Simulation summary

film of trigonal Nd2O2Se(0001) on orthorhombic TaVO5(010) by r2SCAN+rVV10 -> work of separation 1.26 J/m², shortest distance across 1.78 Å, interface dipole -1.82 eV
amorphous SiO2/largely crystalline HfO2 with a mixed oxide layer of 75% Al and 25% La by r2SCAN with HSE06's opening (remark: a learned potential made the glass) -> calculated slab gap 4.994 eV